Computed values

- non-crystalline Nb₀.₇₆Ge₀.₁₃Ga₀.₁₁O₂.₃₂: r2SCAN+rVV10 (remark: a learned potential made the glass) density 4.166 g/cm³, Young's modulus 57.2 GPa, mean coordination of the cations 5.29, mean bond length 1.929 Å, formation energy -2.62 eV/atom
- amorphous Sb26Te74: r2SCAN+rVV10 (remark: a learned potential made the glass) density 5.905 g/cm³, Young's modulus 21.7 GPa, mean coordination 2.61, mean bond length 2.913 Å, formation energy 0.0377 eV/atom
- non-crystalline hafnium silicon oxynitride (Si/(Hf+Si) = 0.29, N/(N+O) = 0.23): r2SCAN+rVV10 (remark: a learned potential made the glass) density 7.815 g/cm³, Young's modulus 144 GPa, mean coordination of the cations 5.56, mean bond length 2.029 Å, formation energy -2.99 eV/atom
- non-crystalline Hf₀.₈₁Y₀.₁₉O₁.₉₁: r2SCAN+rVV10 (remark: a learned potential made the glass) density 8.682 g/cm³, Young's modulus 142 GPa, mean coordination of the cations 6.45, mean bond length 2.146 Å, formation energy -3.76 eV/atom
- non-crystalline Si₀.₅₁La₀.₃₆Al₀.₁₃O₁.₇₆: r2SCAN+rVV10 (remark: a learned potential made the glass) density 4.087 g/cm³, Young's modulus 73.9 GPa, mean coordination of the cations 5.12, mean bond length 2.094 Å, formation energy -3.33 eV/atom
- non-crystalline Al₀.₇₆Ti₀.₂₄O₁.₆₂: r2SCAN+rVV10 (remark: a learned potential made the glass) density 3.393 g/cm³, Young's modulus 147 GPa, mean coordination of the cations 4.93, mean bond length 1.850 Å, formation energy -3.23 eV/atom
- non-crystalline Ge₀.₃₁As₀.₁₈Se₀.₁S₀.₄₁: r2SCAN+rVV10 (remark: a learned potential made the glass) density 3.610 g/cm³, Young's modulus 23.3 GPa, mean coordination 2.79, mean bond length 2.331 Å, formation energy -0.163 eV/atom
- amorphous Zr54Hf46 oxynitride with 25% N: r2SCAN+rVV10 (remark: a learned potential made the glass) density 7.429 g/cm³, Young's modulus 144 GPa, mean coordination of the cations 6.15, mean bond length 2.131 Å, formation energy -3.15 eV/atom
- non-crystalline Si₀.₆₅P₀.₁₅Sr₀.₁₄Al₀.₀₆O₁.₉: r2SCAN+rVV10 (remark: a learned potential made the glass) density 2.731 g/cm³, Young's modulus 62.4 GPa, mean coordination of the cations 4.43, mean bond length 1.835 Å, formation energy -2.96 eV/atom
- non-crystalline aluminum hafnium oxynitride (Hf/(Al+Hf) = 0.18, N/(N+O) = 0.48): r2SCAN+rVV10 (remark: a learned potential made the glass) density 4.672 g/cm³, Young's modulus 185 GPa, mean coordination of the cations 4.47, mean bond length 1.913 Å, formation energy -2.34 eV/atom
- amorphous Ta82Ti18 oxide: r2SCAN+rVV10 (remark: a learned potential made the glass) density 6.946 g/cm³, Young's modulus 88.3 GPa, mean coordination of the cations 5.62, mean bond length 1.948 Å, formation energy -3.06 eV/atom
- non-crystalline silicon aluminum oxynitride (Al/(Si+Al) = 0.44, N/(N+O) = 0.39): r2SCAN+rVV10 (remark: a learned potential made the glass) density 2.894 g/cm³, Young's modulus 159 GPa, mean coordination of the cations 4.14, mean bond length 1.756 Å, formation energy -2.26 eV/atom
- non-crystalline Ge₀.₃₂As₀.₂Te₀.₂Se₀.₂₈: r2SCAN+rVV10 (remark: a learned potential made the glass) density 4.850 g/cm³, Young's modulus 23.5 GPa, mean coordination 2.84, mean bond length 2.505 Å, formation energy -0.0311 eV/atom
- amorphous Ti85Al15 oxide: r2SCAN+rVV10 (remark: a learned potential made the glass) density 3.848 g/cm³, Young's modulus 137 GPa, mean coordination of the cations 5.60, mean bond length 1.930 Å, formation energy -3.28 eV/atom
- non-crystalline Zr₀.₃₇Al₀.₃₄Ta₀.₂₉O₁.₉₈: r2SCAN+rVV10 (remark: a learned potential made the glass) density 5.744 g/cm³, Young's modulus 126 GPa, mean coordination of the cations 5.65, mean bond length 2.003 Å, formation energy -3.30 eV/atom
- non-crystalline Hf₀.₆₇Sr₀.₂₂Ti₀.₁₁O₁.₇₈: r2SCAN+rVV10 (remark: a learned potential made the glass) density 7.724 g/cm³, Young's modulus 121 GPa, mean coordination of the cations 6.38, mean bond length 2.209 Å, formation energy -3.63 eV/atom
- non-crystalline Ge₀.₃₅Sb₀.₁₆Te₀.₄₉: r2SCAN+rVV10 (remark: a learned potential made the glass) density 5.690 g/cm³, Young's modulus 28.2 GPa, mean coordination 2.91, mean bond length 2.758 Å, formation energy 0.0577 eV/atom
- non-crystalline zirconium aluminum scandium oxynitride (Al/(Zr+Al+Sc) = 0.13, Sc/(Zr+Al+Sc) = 0.06, N/(N+O) = 0.2): r2SCAN+rVV10 (remark: a learned potential made the glass) density 5.245 g/cm³, Young's modulus 147 GPa, mean coordination of the cations 6.03, mean bond length 2.114 Å, formation energy -3.18 eV/atom
- non-crystalline As₀.₁₅Sb₀.₂₁Se₀.₆₄: r2SCAN+rVV10 (remark: a learned potential made the glass) density 4.881 g/cm³, Young's modulus 17.6 GPa, mean bond length 2.548 Å, formation energy -0.103 eV/atom
- non-crystalline Ge₀.₂₃Sb₀.₄₇Te₀.₃: r2SCAN+rVV10 (remark: a learned potential made the glass) density 5.830 g/cm³, Young's modulus 30.3 GPa, mean coordination 3.06, mean bond length 2.783 Å, formation energy 0.0877 eV/atom
- non-crystalline Ta₀.₅₇La₀.₄₃O₂.₀₇: r2SCAN+rVV10 (remark: a learned potential made the glass) density 7.246 g/cm³, Young's modulus 81.5 GPa, mean coordination of the cations 6.53, mean bond length 2.242 Å, formation energy -3.39 eV/atom
- amorphous Al38Y35La18Si9 oxide: a learned potential density 4.474 g/cm³, number density 73.22 atoms/nm³, mean coordination of the cations 5.555
- amorphous Zn66Ga22In6Si6 oxide: r2SCAN+rVV10 (remark: a learned potential made the glass) density 5.380 g/cm³, Young's modulus 91.9 GPa, mean coordination of the cations 4.33, mean bond length 1.960 Å, formation energy -1.79 eV/atom
- non-crystalline Al₀.₄₅Si₀.₂₈La₀.₂₇O₁.₆₄: r2SCAN+rVV10 (remark: a learned potential made the glass) density 3.914 g/cm³, Young's modulus 89.2 GPa, mean coordination of the cations 4.93, mean bond length 2.034 Å, formation energy -3.31 eV/atom
- non-crystalline Si₀.₈₂Zr₀.₁₈O₂: r2SCAN+rVV10 (remark: a learned potential made the glass) density 2.695 g/cm³, Young's modulus 65.0 GPa, mean coordination of the cations 4.19, mean bond length 1.705 Å, formation energy -3.06 eV/atom
- non-crystalline Si₀.₅Na₀.₃₁Ti₀.₁₉O₁.₅₄: r2SCAN+rVV10 (remark: a learned potential made the glass) density 2.618 g/cm³, Young's modulus 56.3 GPa, mean coordination of the cations 4.68, mean bond length 1.984 Å, formation energy -2.90 eV/atom
- amorphous Ge20Te58S22: r2SCAN+rVV10 (remark: a learned potential made the glass) density 4.802 g/cm³, Young's modulus 20.0 GPa, mean coordination 2.48, mean bond length 2.555 Å, formation energy -0.0418 eV/atom
- non-crystalline silicon calcium aluminum oxynitride (Ca/(Si+Ca+Al) = 0.28, Al/(Si+Ca+Al) = 0.14, N/(N+O) = 0.07): r2SCAN+rVV10 (remark: a learned potential made the glass) density 2.704 g/cm³, Young's modulus 80.8 GPa, mean coordination of the cations 4.58, mean bond length 1.934 Å, formation energy -2.99 eV/atom
- amorphous Si32Ge21Ag10Se37: r2SCAN+rVV10 (remark: a learned potential made the glass) density 4.492 g/cm³, Young's modulus 45.0 GPa, mean coordination 3.61, mean bond length 2.474 Å, formation energy -0.0426 eV/atom
- non-crystalline Zr₀.₈₄Al₀.₀₉Ta₀.₀₇O₁.₉₉: r2SCAN+rVV10 (remark: a learned potential made the glass) density 5.569 g/cm³, Young's modulus 144 GPa, mean coordination of the cations 6.42, mean bond length 2.107 Å, formation energy -3.58 eV/atom
- non-crystalline silicon boron oxynitride (B/(Si+B) = 0.46, N/(N+O) = 0.11): r2SCAN+rVV10 (remark: a learned potential made the glass) density 2.097 g/cm³, Young's modulus 53.1 GPa, mean coordination of the cations 3.51, mean bond length 1.537 Å, formation energy -2.53 eV/atom
- non-crystalline Ga₀.₀₈Ge₀.₂₄Sb₀.₁Te₀.₁₃₃Se₀.₄₄₇: a learned potential density 4.895 g/cm³, number density 33.70 atoms/nm³, mean coordination 2.913